{"compound": "V_As near the interface of coherently strained Al0.25Ga0.75As on GaAs(001)", "system": "at a depth of 5.0 Å in the Al0.25Ga0.75As from interface 1, with 1 Al + 3 Ga as nearest neighbors", "method": "HISS", "remark": "one site in one model; includes a wider rearrangement of the stack; the same calculation in HSE06 missed its lab check", "defect effective U parameter centered on charge state +1 [eV]": 1.02, "defect effective U parameter centered on charge state 0 [eV]": -0.04}
{"compound": "alpha-Al2O3", "space_group": "R-3c", "system": "Hf on Al's site next to interstitial O, charge 0, spin 1/2, about C1 symmetry, nucleus: Hf with 7 O at 2.00 to 2.21 Å, part of the defect, 3.8 Å from the atom with the most spin", "method": "r2SCAN on HSE06 geometries", "remark": "this charge is never the stable one; the isotropic part lacks core polarization", "Hf-177 isotropic HFCC [MHz]": 20.9, "¹⁷⁷Hf dipolar HFC A_dip (A∥ = A_iso + 2A_dip) [MHz]": 3.82}
{"compound": "tungsten mononitride", "space_group": "Pm-3m", "system": "added Pt atom, W-site kick-out, with the displaced W kept in the cell", "method": "DFT-r2SCAN", "Bader charge on Pt [e]": 0.39, "atomic magnetic moment of platinum [μ_B]": 0, "relaxation volume [Å³]": 8.6, "nearest Pt–N separation [Å]": 2.05}
{"compound": "an NbOI2-type monolayer of TiOI2", "system": "relaxed from a polar start", "method": "HSE06 on r2SCAN+rVV10 geometries", "remark": "not checked against measurements", "E_VBM(Γ) − E_vac (top side) [eV]": -5.866, "conduction band minimum at Γ relative to the top vacuum level [eV]": -4.655}
{"compound": "aqueous reaction between the OH⁻ anion and SiF3-CH2CH2SiH3 (a cluster analogue of SiC or SiCO) that breaks the Si–C linkage", "system": "3 additional explicit H₂O, etchant at 1 mol L⁻¹, associative reaction path", "method": "ωB97M-V/SMD//B3LYP-D4", "remark": "this method missed its lab check; no saddle was found, so a constrained structure stands in for it", "relative electronic energy of TS1 (Si–O formation and H transfer, separated reactants set to zero) [kJ/mol]": -18.9}
{"compound": "Cu(hfac)(vtms) adsorbed on Al-terminated θ-CuAl2(001) precovered with 1.6 CH3CH(CH2)CH3 per nm²", "system": "1.83 nm² cell, hfac: hexafluoroacetylacetonate, vtms: vinyltrimethylsilane, SiC5H12", "method": "rev-vdW-DF2", "remark": "the layer has a lower arrangement that the search missed", "Cu-O bond length of the adsorbed species [Å]": 2.08, "maximum O-C bond length within the adsorbate [Å]": 1.42, "maximum C-F bond length within the adsorbate [Å]": 1.37}
{"compound": "unsupported (011) nanosheet comprising 8 cationic layers of orthorhombic Pca21-ZrO2", "system": "polar axis: c, adsorbed H2O: 1 per face, cell area: 38 Å²", "method": "r2SCAN on r2SCAN+rVV10 geometries", "remark": "the same calculation in r2SCAN+rVV10 missed its lab check; includes the effect of the field from its faces' net charge; the bare film is only metastable; it may have no barrier to the lower form; only metastable", "total-energy change on adsorption per H2O added to the pristine slab (negative if stabilizing) [eV]": -1.825}
{"compound": "AlBrCl–Cl bond-breaking step AlBrCl2* → AlBrCl* + Cl* on Al-terminated D023-ZrAl3(110)", "method": "RPBE//rev-vdW-DF2", "transition-state energy relative to the adsorbed reactant [eV]": 0.11, "ETS relative to the gas-phase reactant [eV]": -1.29}
{"compound": "atomic F on the Si-terminated ZrSi2(021) surface", "system": "axes c < a < b, the most weakly bound atom of an adsorbed layer of 4.9 F atoms/nm² (3 per cell), with the others left on the surface, most stable site", "method": "rev-vdW-DF2", "vertical offset of F above the highest atoms of the clean substrate [Å]": 1.70, "closest fluorine–silicon contact distance [Å]": 1.65, "minimum separation between this F and the remaining F adatoms [Å]": 4.41, "Bader charge on F [e]": -0.86}
{"compound": "polar orthorhombic (Pca21) ZrO2 with Tm on 12.5% of the cation sites and compensating vacancies on 3.12% of the O sites", "system": "stress-free, one quasi-random Zr28Tm4O62 cell", "method": "HSE06 on r2SCAN+rVV10 geometries", "remark": "not checked against measurements; 4f levels left out", "theoretical band-gap energy (counting any defect levels) [eV]": 5.13}
{"compound": "amorphous oxide with a metal composition of In:Ga:Zn = 2:1:2", "system": "O atom (neighbours Ga at 2.04 Å (which has 5 O), In at 2.21 Å (6 O), In at 2.27 Å (6 O), In at 2.29 Å (6 O)), no defects, quench #7", "method": "DFT-r2SCAN", "remark": "not checked against measurements; a learned potential made the glass", "O 1s binding energy shift in the initial-state approximation, relative to the O mean in the pristine film [eV]": -0.32}
{"compound": "aqueous SiH3-GeH3 + NH2O⁻ reaction (Si–Ge cleavage, SiGe cluster model)", "system": "3 additional explicit H₂O, etchant at 1 mol L⁻¹, associative reaction path", "method": "DLPNO-CCSD(T)/CBS//B3LYP-D4 plus ωB97M-V/SMD solvation", "remark": "this method missed its lab check", "relative Gibbs energy of the pre-reactive complex (25 °C, separated reactants as zero) [kJ/mol]": 30.0, "Gibbs free energy change at 25 °C from the separated reactants to transition state 1 (Si-O bond-forming step) [kJ/mol]": 35.0, "G_rel of the 1st intermediate (adduct, T = 25 °C, referenced to separated reactants) [kJ/mol]": 1.6, "ΔG of the second intermediate vs. separated reactants (bond broken, new group bound to the center, 25 °C) [kJ/mol]": 6.7, "Gibbs energy ΔG of transition state 3 (hydrogen transfer step) with respect to infinitely separated reactants at 25 °C [kJ/mol]": 48.6, "G_rel of the product complex (25 °C, reference: infinitely separated reactants) [kJ/mol]": -60.5}
{"compound": "initially bare 4H-SiC(11-20), after adsorbing 0.9 S per nm²", "system": "1.07 nm² cell", "method": "r2SCAN+rVV10", "remark": "from a provisional projection", "mean ICOHP in the starting surface of the carbon–silicon back bonds that remain intact, surface C subsequently bonded to 1 added S [eV]": -8.53, "mean ICOHP of the intact C–Si back bonds after modification, for surface C bonded to 1 added S [eV]": -6.90}
{"compound": "reaction SiH3CH3* → CH3* + SiH3* on Ni/Si-terminated NiSi(111) precovered with 1.9 dmap per nm²", "system": "1.54 nm² cell, dmap: 1-dimethylamino-2-propoxide", "method": "RPBE//rev-vdW-DF2", "remark": "the layer has a lower arrangement that the search missed; a lower path, on which other bonds change too, may exist", "reverse reaction barrier with respect to separately adsorbed products [eV]": 3.74, "ETS relative to the gas-phase reactant [eV]": 2.85}
{"compound": "(2 3 1) APB with antiphase vector 1/2[1 -1 1] in ScAl (CsCl prototype)", "method": "DFT-r2SCAN", "largest interstitial void radius (void center to nearest nucleus) [Å]": 2.03}
{"compound": "Ti", "space_group": "P63/mmc", "system": "open step along [1-100] on the (0001) surface, unreconstructed, one layer high, from the vicinal (11-29) surface with terraces 6.5 Å wide, mean of two alternating steps, mean over the Ti atoms with 9 neighbours within 3.41 Å", "method": "DFT-PBEsol", "outward relaxation perpendicular to the vicinal surface relative to the bulk-terminated position [Å]": 0.02, "average bond length change relative to bulk [%]": 0.0, "occupied d-band center relative to the Fermi level [eV]": -1.08}